DFT results

Task: estimate the r²SCAN result for Co replacing Ru in tetragonal YRu2Ga2B (#123) (sublattice concentration 1/8).
Answer: mean density of states in a window of roughly ±0.4 eV centred on EF 0.351 states/eV per atom

Q: What does PBEsol give for Fe substituting for Ir (next to 6 Ir, 2 Ru and 5 Si) in RuIr3Si2 (Pmc21) (1 in 12)?
A: The mean density of states in a window of roughly ±0.4 eV centred on EF is 0.597 states/eV per atom, the degree of spin polarisation around EF is -7.50 %, the total magnetic moment per cell is 1.303 Bohr magnetons and the maximum spin magnetic moment on a single atom is 1.218 Bohr magnetons.

Task: estimate the LDA result for Ru replacing Mo in orthorhombic MoP2 (molybdenum diphosphide) (#36) (sublattice concentration 1/12).
Answer: mean density of states in a window of roughly ±0.4 eV centred on EF 0.207 states/eV per atom

Q: What does rev-vdW-DF2 give for tetragonal TaMoN (#129)?
A: The mean density of states in a window of roughly ±0.4 eV centred on EF is 0.284 states/eV per atom.

Task: estimate the rVV10 result for neutral interstitial S in trigonal TaSn4S7Se3 (#156) (45-atom supercell).
Answer: mean density of states in a window of roughly ±0.4 eV centred on EF 0.216 states/eV per atom

Task: estimate the PBEsol result for orthorhombic Ba2Ag4Zn3Ga (#21).
Answer: mean density of states in a window of roughly ±0.4 eV centred on EF 0.514 states/eV per atom

Task: estimate the HSE06 result for Cd replacing Ag (site 1 of 3) in orthorhombic ordered BaAg2Ga1.5Al0.5 (#21) (sublattice concentration 1/12) (remark: doubtful: the cells may differ in a second way, such as a distortion that only some of them made, so their differences needn't come from the stated change).
Answer: mean density of states in a window of roughly ±0.4 eV centred on EF 0.476 states/eV per atom

Q: What does HSEsol give for neutral antisite Sb on the N sublattice in trigonal Ga4NP2Sb (#156) (32-atom supercell)?
A: The mean density of states in a window of roughly ±0.4 eV centred on EF is 0.110 states/eV per atom.

Q: What does r2SCAN+SOC give for Sr3PdGa3 (P-1)?
A: The mean density of states in a window of roughly ±0.4 eV centred on EF is 0.667 states/eV per atom.

Q: What does PBEsol give for Re replacing Mo in tetragonal MoPt3 (#123) (sublattice concentration 1/9)?
A: The mean density of states in a window of roughly ±0.4 eV centred on EF is 0.801 states/eV per atom.

Q: What does PBEsol give for neutral antisite Al on the Pt sublattice in tetragonal Mn2CoPtNi2Al2 (#115) (32-atom supercell)?
A: The mean density of states in a window of roughly ±0.4 eV centred on EF is 0.540 states/eV per atom, the degree of spin polarisation around EF is 4.54 %, the total magnetic moment per cell is 32.31 Bohr magnetons and the maximum spin magnetic moment on a single atom is 3.168 Bohr magnetons.

Q: What does r²SCAN give for trigonal Pd2P (#157)?
A: The mean density of states in a window of roughly ±0.4 eV centred on EF is 0.501 states/eV per atom.